Computed values

compound	space group	system	experimental value	theory	remark	result
Al₃Ga₂P₃Se₃	Pmm2, orthorhombic	-	-	rSCAN	-	formation enthalpy -0.78 eV/atom
TiCo₅S₆	P3̄1m, trigonal	-	-	WC	doubtful: it includes the strain energy of another functional's geometry	TiS–CoS mixing energy (P63/mmc endmembers as reference) 24.50 meV/atom
Sn3Se4Te2	C2/m	-	-	DFT-LDA	-	calculated energy gap 0.00 eV
AgAl₂O₃I	Cm, monoclinic	-	-	r²SCAN	-	volume per atom 16.0 Å3/atom
TiTaCu	P4/nmm, tetragonal	-	-	EAM (force field)	without LO-TO splitting	maximum zone-center phonon frequency (no LO-TO splitting) 243 cm-1
NaCu₃SSe	P3m1, trigonal	-	-	GGA-PBEsol	-	calculated lowest direct band-gap energy E_dir 0.943 eV
Cd₆HgSe₃Te₄	R3m, rhombohedral	-	-	GGA-PBEsol	-	lowest ω_opt(Γ) (< 0 if imaginary) 15.20 cm-1; direction-averaged lattice contribution to the thermal conductivity at 300 K 1.998 W m⁻¹ K⁻¹; lattice thermal conductivity κ_⊥ (normal to c) at 300 K 2.141 W m⁻¹ K⁻¹; c-axis phonon thermal conductivity κ_ph at T = 300 K 1.713 W m⁻¹ K⁻¹; mean phonon thermal conductivity κ_ph at 300 K, excluding phonon-isotope scattering 2.014 W m⁻¹ K⁻¹
TaCuGe₂	P4/mmm, tetragonal	-	-	GGA-PBEsol	-	volume per atom 15.0 Å3/atom
Tl₂SBr₂Cl₄	I4/mmm, tetragonal	-	-	r²SCAN	-	hole effective mass (harmonic mean over directions) 3.609 mₑ; frequency of the highest optical mode at Γ in the computed cell 328.7 cm-1
Ti₄Zr₄Bi₃Sb	Amm2, orthorhombic	-	-	GGA-PBEsol	-	volume per atom 21.2 Å3/atom
TiNbZn	Imm2, orthorhombic	-	-	r2SCAN+SOC	doubtful: it includes the strain energy of another functional's geometry	formation enthalpy -0.08 eV/atom
magnesium tantalate (MgTa₂O₆)	C2/m, monoclinic	-	-	HISS+SOC	doubtful	average electron effective mass 1.52 mₑ
AgCuScAlS₄	I4̄, tetragonal	-	-	SOGGA11	doubtful: it includes the strain energy of another functional's geometry	formation enthalpy -0.86 eV/atom
B₄PAsSb₂	I4̄2m, tetragonal	+3% biaxial strain in the (001) plane	-	r²SCAN	-	lattice strain perpendicular to the (001) planes -1.536 %
CaZnP	C2/m	-	-	DFT-LDA	-	formation enthalpy -0.83 eV/atom
Ag₂HgSiS₂Se₂	Fmm2, orthorhombic	-	-	PET-MAD-S 1.6+D3(BJ) (machine-learned potential)	-	Hill shear modulus 13.70 GPa; VRH Young's modulus 38.03 GPa; ν_H 0.388; polycrystalline longitudinal sound velocity 3.578 km/s; polycrystalline transverse sound velocity 1.532 km/s; θ_D^el 179.5 K
Li₂GeSe₃	Imm2, orthorhombic	-	-	HSE	-	calculated lowest direct band-gap energy E_dir 1.610 eV
Ga₂Al₂N₃As	Cmm2, orthorhombic	-	-	r2SCAN0	-	calculated energy gap 1.05 eV
Sr2MoWO8	I-4	-	-	PET-OMat-S (machine-learned potential)	-	direction-averaged lattice contribution to the thermal conductivity at 300 K 2.023 W m⁻¹ K⁻¹; lattice thermal conductivity κ_⊥ (normal to c) at 300 K 2.189 W m⁻¹ K⁻¹; c-axis phonon thermal conductivity κ_ph at T = 300 K 1.690 W m⁻¹ K⁻¹; mean phonon thermal conductivity κ_ph at 300 K, excluding phonon-isotope scattering 2.037 W m⁻¹ K⁻¹
V₃WGa₂C₂	P3m1, trigonal	-	-	r²SCAN	-	crystal density 8.552 g cm⁻³; ⟨d_NN⟩ 2.194 Å; a 2.952 Å; unit-cell edge length c 12.87 Å; average Ga-site bond length (12 nearest neighbors) 2.827 Å
PtAu₂Zn	P4mm, tetragonal	on the lattice of NiAu2Zn	-	r²SCAN	-	out-of-plane (c-axis) ρλ product 9.410 10⁻¹⁶ Ω m²
Rb₂NaAgTiSe₄	C222, orthorhombic	-	-	DFT-LDA	-	formation enthalpy -1.05 eV/atom
α-arsenic selenide	-	-2% uniaxial strain along [001]	-	r2SCAN+rVV10	-	strain energy E_s 2.572 meV/atom; stress along the uniaxial loading direction (positive for tension) -1.557 GPa
BaGe2	R-3m	-	-	GGA-PBEsol	-	average DOS within approximately ±0.2 eV of the Fermi level 0.235 states/eV per atom; Fermi-surface average of v_F 4.062 10⁵ m/s; Drude plasma energy ħω_p along the c axis 2.237 eV; out-of-plane (c-axis) ρλ product 51.28 10⁻¹⁶ Ω m²
wurtzite BeTe	P63mc	+0.75% biaxial strain in the (11-20) plane	unstrained BeTe (zinc blende, F-43m): smallest direct gap 4.1 eV (300 K, optical reflection)	GW (G0W0@r2SCAN)	-	calculated lowest direct band-gap energy E_dir 3.915 eV
Ga₂GeTe₄	C2/m, monoclinic	-	-	TM	-	average DOS within approximately ±0.2 eV of the Fermi level 0.273 states/eV per atom
Al₂WMo	P4mm, tetragonal	-	-	HSEsol	-	average DOS within approximately ±0.2 eV of the Fermi level 0.312 states/eV per atom; Fermi-surface average of v_F 6.409 10⁵ m/s
RbCsPdC₂	P3m1, trigonal	-	-	PET-OMAD-S (machine-learned potential)	-	Hill shear modulus 14.50 GPa; VRH Young's modulus 37.86 GPa; C11 32.44 GPa; C12 16.74 GPa; C13 12.05 GPa; C33 222.0 GPa
HfZr₂Cu	P4/mmm, tetragonal	-	-	r²SCAN	-	e-ph resistivity at 300 K (I ∥ ab) 34.92 uOhm cm; ρ_c (phonon-limited, 300 K) 57.53 uOhm cm; e-ph coupling constant 0.357; electron MFP at 300 K 5.260 nm
CaSnTe2	R-3m	-	-	GGA-PBEsol	-	formation enthalpy -0.92 eV/atom
V₆Mo₃Al₂Zn	Immm, orthorhombic	-	-	GGA-PBEsol	-	average DOS within approximately ±0.4 eV of the Fermi level 1.031 states/eV per atom; Hill shear modulus 47.81 GPa; VRH Young's modulus 132.7 GPa; frequency of the highest optical mode at Γ in the computed cell 369.3 cm-1; V₂MoAl–V₂MoZn mixing energy (Fm3̄m endmembers as reference) -1.017 meV/atom; ν_H 0.388
Ba2GaO3Cl	P4/nmm	-	-	r²SCAN	-	volume per atom 17.8 Å3/atom